Task: estimate the DFT-r2SCAN result for P trapped at a vacancy of Ni in Ni3Si in Pm-3m (remark: not checked against measurements; the small cell strains the interstitial, raising its energy).
Answer: log10 of the vacancy-to-host-atom ratio at which half of the phosphorus is trapped at 100 °C -56.6, log10 of the vacancy-to-host-atom ratio at which half of the phosphorus is trapped at 400 °C -31.6 and log10 of the vacancy-to-host-atom ratio at which half of the phosphorus is trapped at 800 °C -20.0